Calculated properties

When the etch step (*O)3SiCl + HF(g) → (*O)3SiF + HCl(g) (HF replacing Cl) on OH-terminated SiO2(101) (α-cristobalite, single silanols, 4.9 OH nm⁻²) (1.63 nm² slab model) is calculated with r²SCAN+rVV10, the highest occupied level of the slab (before the step, relative to vacuum) is -8.23 eV, the lowest unoccupied level of the slab (before the step, relative to vacuum) is -1.58 eV and the change in the cell's outward dipole (at the transition state, from the surface before the step) is 0.19 e Å.
When the etch step (*Si)GeBr3 + H2O(g) → *SiH + GeBr3(OH)(g) (H2O breaking the last Ge-Si back bond) on Si(111) surface with each topmost Si atom bonded to one H atom (1.15 nm² slab model) is calculated with r²SCAN+rVV10 (remark: its k-points omit Γ, so the gap may be too wide), the highest occupied level of the slab (before the step, relative to vacuum) is -5.66 eV, the lowest unoccupied level of the slab (before the step, relative to vacuum) is -4.23 eV and the highest occupied level of the slab (after the step, with any gaseous product gone, relative to vacuum) is -5.05 eV.
We ran r²SCAN+rVV10 on the etch step (*N)2SiF2 + H2O(g) → (*N)SiF2(OH) + *NH (H2O breaking the Si-N back bond; once the site has reacted with 1 HF; the site also has a dative bond to *NH2) on β-Si3N4(0001) with OH and NH coverages of 6.0 and 6.0 nm⁻² (1.50 nm² slab model) (remark: one edge is a state of the slab's back; the surface is metastable, as it has a lower form) and found that its highest occupied level of the slab (before the step, relative to vacuum) is -6.40 eV and its lowest unoccupied level of the slab (before the step, relative to vacuum) is -1.81 eV.
When 3.8 HF/nm² adsorbed on hydroxylated monoclinic HfO2(001) with an initial bridging-OH coverage of 7.6 nm⁻² (A = 1.05 nm² per surface cell) is calculated with r²SCAN+rVV10, the highest occupied level of the slab (relative to vacuum) is -7.29 eV and the lowest unoccupied level of the slab (relative to vacuum) is -2.58 eV.
When the etch step (*Ge)3GeH + HCl(g) → (*Ge)3GeCl + H2(g) (HCl replacing H) on Ge(111) surface with each topmost Ge atom bonded to one H atom (1.25 nm² slab model) is calculated with r²SCAN+rVV10 (remark: its k-points omit Γ, so the gap may be too wide), the highest occupied level of the slab (before the step, relative to vacuum) is -4.69 eV, the lowest unoccupied level of the slab (before the step, relative to vacuum) is -3.21 eV and the highest occupied level of the slab (after the step, with any gaseous product gone, relative to vacuum) is -4.99 eV.
When a full inhibitor layer of 3-hexyne (bound by hexyne + H* → C6H11*) on hydroxylated monoclinic ZrO2(-111) facet bearing 4.5 bridging OH groups per square nanometer (A = 1.33 nm², θ = 3.0 molecules nm⁻²) is calculated with r²SCAN+rVV10 (remark: sensitive to the site; this layer may not form), the highest occupied level of the slab (relative to vacuum) is -4.81 eV and the lowest unoccupied level of the slab (relative to vacuum) is -1.77 eV.